amorphous In-Ga-Zn oxide (In:Ga:Zn = 3:1:1), In atom (bonded to 5 O; 3.35 Å from the defect) at an O vacancy (charge 0; the missing O was bonded to 2 In and 1 Ga; nearest metals In at 1.4 Å, Ga at 1.8 Å, In at 2.9 Å, In at 3.3 Å and Zn at 3.5 Å) / LAK on r2SCAN geometries (remark: such values missed their lab check, which had only other elements; a learned potential made the glass; includes a lasting rearrangement of the glass) / indium-115 quadrupolar coupling C_Q 132 MHz
amorphous In-Zn-O with In:Zn = 5:1, In atom (bonded to 5 O at 2.10 to 2.37 Å), defect-free quenched configuration #6 / r2SCAN with semicore states (remark: such values missed their lab check, which had only other elements; a learned potential made the glass) / indium-115 quadrupolar coupling C_Q 309 MHz
amorphous In-Ga-O with In:Ga = 1:1, In atom (bonded to 5 O; to 6 O without the defect; 3.05 Å from the defect) at an O vacancy with one H 3.2 Å away (charge -1; as H on metal; the missing O was bonded to 3 In and 1 Ga; the metals nearest to the vacant site are Ga at 1.7 Å, In at 1.8 Å, In at 2.5 Å, Ga at 3.6 Å and Ga at 3.7 Å) / HSE06 on r2SCAN geometries (remark: such values missed their lab check, which had only other elements; a learned potential made the glass; metals trap two of the electrons, and in HSE06 such forms are almost never as stable as charge +1) / indium-115 quadrupolar coupling C_Q -186 MHz
amorphous In-Zn-O with In:Zn = 2:1, In atom (bonded to 5 O and 1 H; to 6 O without the defect; 1.95 Å from the defect) at an O vacancy holding one H (charge +1; as H on metal; the missing O was bonded to 3 In; nearest metals In at 2.1 Å, In at 2.2 Å, In at 2.5 Å, Zn at 3.1 Å and Zn at 3.1 Å) / LAK on r2SCAN geometries (remark: such values missed their lab check, which had only other elements; a learned potential made the glass) / indium-115 quadrupolar coupling C_Q -248 MHz
amorphous multicomponent oxide with In, Ga and Zn cations in a mole ratio of 10:1:1, In atom (bonded to 4 O and 1 H; to 5 O without the defect; 1.99 Å from the defect) at an O vacancy with one H 2.6 Å away (charge -1; as H on metal; the missing O was bonded to 3 In; the metals nearest to the vacant site are In at 1.9 Å, In at 2.2 Å, In at 2.3 Å, In at 2.9 Å and Zn at 3.2 Å) / HSE06 on r2SCAN geometries (remark: such values missed their lab check, which had only other elements; a learned potential made the glass; it may ionize in a larger cell; metals trap two of the electrons, and in HSE06 such forms are almost never as stable as charge +1) / indium-115 quadrupolar coupling C_Q 132 MHz
amorphous In-Ga-Zn oxide (In:Ga:Zn = 1:2:1), In atom (with a share of the trapped electrons; neighbours O at 2.13, 2.19 and 2.25 Å; nearest metal Ga at 2.88 Å; 2.83 Å from the defect) at interstitial H (charge -1; as a hydroxyl; nearest metals Ga at 2.4 Å, Ga at 2.4 Å, In at 2.8 Å, Ga at 2.9 Å and Ga at 3.0 Å) / HSE06 on r2SCAN geometries (remark: such values missed their lab check, which had only other elements; a learned potential made the glass; it may ionize in a larger cell; metals trap two of the electrons, and in HSE06 such forms are almost never as stable as charge +1; includes a lasting rearrangement of the glass) / indium-115 quadrupolar coupling C_Q -387 MHz / electric field gradient asymmetry parameter 0.17
amorphous In-Ga-O with In:Ga = 3:1, In atom (bonded to 5 O at 2.02 to 2.28 Å), defect-free quenched configuration #8 / LAK on r2SCAN geometries (remark: such values missed their lab check, which had only other elements; a learned potential made the glass) / indium-115 quadrupolar coupling C_Q -252 MHz
amorphous In-Zn-O with In:Zn = 1:3, In atom (bonded to 5 O; 3.84 Å from the defect) at an O vacancy holding one H (charge -1; as H on metal; the missing O was bonded to 2 In and 2 Zn; nearest metals Zn at 1.9 Å, In at 1.9 Å, Zn at 2.1 Å, In at 2.4 Å and Zn at 2.7 Å) / HSE06 on r2SCAN geometries (remark: such values missed their lab check, which had only other elements; a learned potential made the glass; it may ionize in a larger cell; metals trap two of the electrons, and in HSE06 such forms are almost never as stable as charge +1) / indium-115 quadrupolar coupling C_Q 214 MHz
amorphous In-Ga-Zn oxide (In:Ga:Zn = 2:3:1), In atom (bonded to 6 O; 3.84 Å from the defect) at an O vacancy with one H 2.9 Å away (charge -1; as H on metal; the missing O was bonded to 2 In and 2 Ga; the metals nearest to the vacant site are Zn at 0.9 Å, In at 2.2 Å, In at 2.4 Å, Ga at 2.6 Å and Zn at 3.4 Å) / HSE06 on r2SCAN geometries (remark: such values missed their lab check, which had only other elements; a learned potential made the glass; metals trap two of the electrons, and in HSE06 such forms are almost never as stable as charge +1) / indium-115 quadrupolar coupling C_Q -272 MHz
amorphous multicomponent oxide with In, Ga and Zn cations in a mole ratio of 1:3:2, In atom (bonded to 5 O; 3.44 Å from the defect) at an O vacancy (charge +2; the missing O was bonded to 1 In and 2 Ga; nearest metals Ga at 2.4 Å, In at 2.5 Å, Ga at 2.5 Å, Zn at 2.9 Å and Zn at 3.3 Å) / r²SCAN (remark: such values missed their lab check, which had only other elements; a learned potential made the glass) / indium-115 quadrupolar coupling C_Q -191 MHz / electric field gradient asymmetry parameter 0.11
amorphous multicomponent oxide with In, Ga and Zn cations in a mole ratio of 4:1:1, In atom (with a share of the trapped electrons; neighbours O at 2.05, 2.18 and 2.24 Å; nearest metal In at 2.69 Å; 2.12 Å from the defect) at an O vacancy holding one H (charge -1; as H on metal; the missing O was bonded to 4 In; nearest metals In at 1.8 Å, In at 2.1 Å, In at 2.5 Å, In at 2.5 Å and Ga at 3.4 Å) / HSE06 on r2SCAN geometries (remark: such values missed their lab check, which had only other elements; a learned potential made the glass; it may ionize in a larger cell; metals trap two of the electrons, and in HSE06 such forms are almost never as stable as charge +1) / indium-115 quadrupolar coupling C_Q -430 MHz / electric field gradient asymmetry parameter 0.33
amorphous multicomponent oxide with In, Ga and Zn cations in a mole ratio of 2:1:2, In atom (bonded to 5 O at 2.03 to 2.46 Å), defect-free quenched configuration #6 / LAK on r2SCAN geometries (remark: such values missed their lab check, which had only other elements; a learned potential made the glass) / indium-115 quadrupolar coupling C_Q -309 MHz